Calculated properties

Task: estimate the r²SCAN result for RbMgAlF₆ (space group Imma, No. 74).
Answer: Al–F nearest-neighbor distance 1.79 Å, Mg–F nearest-neighbor distance 1.95 Å and Rb–F nearest-neighbor distance 2.90 Å